r2SCAN+rVV10 predicts that CaBi<sub>3</sub> (space group P-1) has a ħω_p of 3.38 eV, a square root of the mean-square Fermi velocity of 6.98 ×10⁵ m/s, a resistivity–mean free path product (ρλ) of 33.1 ×10⁻¹⁶ Ω m², a ħω_p,min of 1.99 eV, an ω<sub>p</sub>,max of 4.04 eV and a figure of merit ρλ along the optimal transport axis of 25.1 ×10⁻¹⁶ Ω m². r2SCAN predicts that PtInSn (space group F-43m) has a ħω_p of 6.94 eV, a square root of the mean-square Fermi velocity of 11.7 ×10⁵ m/s and a resistivity–mean free path product (ρλ) of 12.4 ×10⁻¹⁶ Ω m². r2SCAN+rVV10 predicts that Y<sub>8</sub>Sn<sub>3</sub>GeTe<sub>4</sub> (space group R-3m) has a ħω_p of 1.44 eV, a square root of the mean-square Fermi velocity of 4.16 ×10⁵ m/s, a resistivity–mean free path product (ρλ) of 106 ×10⁻¹⁶ Ω m², a ħω_p,min of 1.39 eV, an ω<sub>p</sub>,max of 1.53 eV and a figure of merit ρλ along the optimal transport axis of 96.7 ×10⁻¹⁶ Ω m². r2SCAN predicts that Pd<sub>5</sub>Cu<sub>2</sub>Si (space group Pbam) has a ħω_p of 3.93 eV, a square root of the mean-square Fermi velocity of 4.48 ×10⁵ m/s, a resistivity–mean free path product (ρλ) of 15.9 ×10⁻¹⁶ Ω m², a ħω_p,min of 3.55 eV, an ω<sub>p</sub>,max of 4.27 eV and a figure of merit ρλ along the optimal transport axis of 14.0 ×10⁻¹⁶ Ω m². r2SCAN predicts that Ba<sub>4</sub>Ag<sub>2</sub>Zn (space group I4/mmm) has a ħω_p of 3.74 eV, a square root of the mean-square Fermi velocity of 4.42 ×10⁵ m/s, a resistivity–mean free path product (ρλ) of 16.2 ×10⁻¹⁶ Ω m², a ħω_p,min of 3.65 eV, an ω<sub>p</sub>,max of 3.91 eV and a figure of merit ρλ along the optimal transport axis of 15.0 ×10⁻¹⁶ Ω m². r2SCAN gives Rh<sub>2</sub>IrO<sub>6</sub> (space group Pnnm) a ħω_p of 2.23 eV, a square root of the mean-square Fermi velocity of 1.99 ×10⁵ m/s, a resistivity–mean free path product (ρλ) of 21.2 ×10⁻¹⁶ Ω m², a ħω_p,min of 1.32 eV, an ω<sub>p</sub>,max of 3.32 eV and a figure of merit ρλ along the optimal transport axis of 10.2 ×10⁻¹⁶ Ω m². r2SCAN predicts that MnNbPdSe<sub>4</sub> (space group Cm) has a ħω_p of 1.78 eV, a square root of the mean-square Fermi velocity of 2.27 ×10⁵ m/s, a resistivity–mean free path product (ρλ) of 38.4 ×10⁻¹⁶ Ω m², a ħω_p,min of 0.91 eV, an ω<sub>p</sub>,max of 2.27 eV and a figure of merit ρλ along the optimal transport axis of 24.6 ×10⁻¹⁶ Ω m². r2SCAN+rVV10 predicts that SrCaRhSi (space group R3m) has a ħω_p of 4.38 eV, a square root of the mean-square Fermi velocity of 5.27 ×10⁵ m/s, a resistivity–mean free path product (ρλ) of 14.4 ×10⁻¹⁶ Ω m², a ħω_p,min of 2.23 eV, an ω<sub>p</sub>,max of 5.13 eV and a figure of merit ρλ along the optimal transport axis of 10.9 ×10⁻¹⁶ Ω m². r2SCAN predicts that Gd2Al3Ge4 (space group Cmce) has a ħω_p of 3.49 eV, a square root of the mean-square Fermi velocity of 5.78 ×10⁵ m/s, a resistivity–mean free path product (ρλ) of 26.3 ×10⁻¹⁶ Ω m², a ħω_p,min of 2.02 eV, an ω<sub>p</sub>,max of 4.88 eV and a figure of merit ρλ along the optimal transport axis of 16.5 ×10⁻¹⁶ Ω m². r2SCAN gives La<sub>6</sub>Ag<sub>2</sub>Al (space group Immm) a ħω_p of 1.76 eV, a square root of the mean-square Fermi velocity of 1.74 ×10⁵ m/s, a resistivity–mean free path product (ρλ) of 30.1 ×10⁻¹⁶ Ω m², a ħω_p,min of 1.69 eV, an ω<sub>p</sub>,max of 1.83 eV and a figure of merit ρλ along the optimal transport axis of 28.7 ×10⁻¹⁶ Ω m². r2SCAN predicts that La<sub>2</sub>NiIr<sub>3</sub>Si<sub>4</sub> (space group P-4m2) has a ħω_p of 3.82 eV, a square root of the mean-square Fermi velocity of 4.17 ×10⁵ m/s, a resistivity–mean free path product (ρλ) of 15.7 ×10⁻¹⁶ Ω m², a ħω_p,min of 1.99 eV, an ω<sub>p</sub>,max of 4.46 eV and a figure of merit ρλ along the optimal transport axis of 11.9 ×10⁻¹⁶ Ω m². r2SCAN predicts that Y<sub>4</sub>Co<sub>3</sub>C<sub>5</sub> (space group C2/m) has a ħω_p of 1.87 eV, a square root of the mean-square Fermi velocity of 2.44 ×10⁵ m/s, a resistivity–mean free path product (ρλ) of 39.0 ×10⁻¹⁶ Ω m², a ħω_p,min of 1.42 eV, an ω<sub>p</sub>,max of 2.47 eV and a figure of merit ρλ along the optimal transport axis of 26.6 ×10⁻¹⁶ Ω m². r2SCAN gives Y<sub>2</sub>Cu<sub>4</sub>SnGe<sub>3</sub> (space group P-4m2) a ħω_p of 4.50 eV, a square root of the mean-square Fermi velocity of 6.19 ×10⁵ m/s, a resistivity–mean free path product (ρλ) of 16.3 ×10⁻¹⁶ Ω m², a ħω_p,min of 3.26 eV, an ω<sub>p</sub>,max of 5.00 eV and a figure of merit ρλ along the optimal transport axis of 13.7 ×10⁻¹⁶ Ω m². r2SCAN gives Ni2ZnGa2 (space group P4/mbm) a ħω_p of 4.96 eV, a square root of the mean-square Fermi velocity of 7.55 ×10⁵ m/s, a resistivity–mean free path product (ρλ) of 15.8 ×10⁻¹⁶ Ω m², a ħω_p,min of 4.79 eV, an ω<sub>p</sub>,max of 5.27 eV and a figure of merit ρλ along the optimal transport axis of 13.1 ×10⁻¹⁶ Ω m². r2SCAN gives Sc4Pd2Pt (space group R-3m) a ħω_p of 3.42 eV, a square root of the mean-square Fermi velocity of 3.77 ×10⁵ m/s, a resistivity–mean free path product (ρλ) of 16.8 ×10⁻¹⁶ Ω m², a ħω_p,min of 3.28 eV, an ω<sub>p</sub>,max of 3.49 eV and a figure of merit ρλ along the optimal transport axis of 16.1 ×10⁻¹⁶ Ω m². r2SCAN predicts that Y<sub>4</sub>Ta<sub>2</sub>In<sub>3</sub>C<sub>3</sub> (space group C2/c) has a ħω_p of 2.47 eV, a square root of the mean-square Fermi velocity of 3.60 ×10⁵ m/s, a resistivity–mean free path product (ρλ) of 30.4 ×10⁻¹⁶ Ω m², a ħω_p,min of 1.28 eV, an ω<sub>p</sub>,max of 2.90 eV and a figure of merit ρλ along the optimal transport axis of 22.3 ×10⁻¹⁶ Ω m². r2SCAN predicts that VCr<sub>3</sub>Ni<sub>12</sub> (space group P4/mmm) has a ħω_p of 2.99 eV, a square root of the mean-square Fermi velocity of 2.13 ×10⁵ m/s, a resistivity–mean free path product (ρλ) of 14.4 ×10⁻¹⁶ Ω m², a ħω_p,min of 2.55 eV, an ω<sub>p</sub>,max of 3.19 eV and a figure of merit ρλ along the optimal transport axis of 12.7 ×10⁻¹⁶ Ω m². r2SCAN gives Ni<sub>8</sub>RhS<sub>8</sub> (space group Fm-3m) a ħω_p of 2.60 eV, a square root of the mean-square Fermi velocity of 2.27 ×10⁵ m/s, a resistivity–mean free path product (ρλ) of 18.1 ×10⁻¹⁶ Ω m² and a degree of spin polarization of the current of 29 %. r2SCAN gives Cr<sub>3</sub>Fe (space group Cmmm) a ħω_p of 2.05 eV, a square root of the mean-square Fermi velocity of 2.69 ×10⁵ m/s, a resistivity–mean free path product (ρλ) of 32.9 ×10⁻¹⁶ Ω m², a ħω_p,min of 1.70 eV, an ω<sub>p</sub>,max of 2.31 eV and a figure of merit ρλ along the optimal transport axis of 26.7 ×10⁻¹⁶ Ω m². r2SCAN gives CaPt<sub>2</sub>ZnSi<sub>2</sub> (space group P-3m1) a ħω_p of 6.40 eV, a square root of the mean-square Fermi velocity of 9.96 ×10⁵ m/s, a resistivity–mean free path product (ρλ) of 12.4 ×10⁻¹⁶ Ω m², a ħω_p,min of 2.04 eV, an ω<sub>p</sub>,max of 7.70 eV and a figure of merit ρλ along the optimal transport axis of 8.67 ×10⁻¹⁶ Ω m². r2SCAN gives Zr<sub>3</sub>Cu<sub>4</sub>Sn<sub>4</sub> (space group I-42m) a ħω_p of 0.25 eV, a square root of the mean-square Fermi velocity of 1.66 ×10⁵ m/s, a ħω_p,min of 0.24 eV and an ω<sub>p</sub>,max of 0.28 eV. r2SCAN gives BaRhCuZn (space group R3m) a ħω_p of 4.41 eV, a square root of the mean-square Fermi velocity of 5.83 ×10⁵ m/s, a resistivity–mean free path product (ρλ) of 15.4 ×10⁻¹⁶ Ω m², a ħω_p,min of 2.83 eV, an ω<sub>p</sub>,max of 5.02 eV and a figure of merit ρλ along the optimal transport axis of 12.1 ×10⁻¹⁶ Ω m². r2SCAN gives YCo<sub>2</sub>Cu (space group R3m) a ħω_p of 3.78 eV, a square root of the mean-square Fermi velocity of 4.31 ×10⁵ m/s, a resistivity–mean free path product (ρλ) of 16.3 ×10⁻¹⁶ Ω m², a ħω_p,min of 3.05 eV, an ω<sub>p</sub>,max of 4.10 eV and a figure of merit ρλ along the optimal transport axis of 14.0 ×10⁻¹⁶ Ω m². r2SCAN gives CaScNi10 (space group Pmmm) a ħω_p of 4.04 eV, a square root of the mean-square Fermi velocity of 3.24 ×10⁵ m/s, a resistivity–mean free path product (ρλ) of 11.7 ×10⁻¹⁶ Ω m², a ħω_p,min of 3.66 eV, an ω<sub>p</sub>,max of 4.47 eV and a figure of merit ρλ along the optimal transport axis of 9.22 ×10⁻¹⁶ Ω m².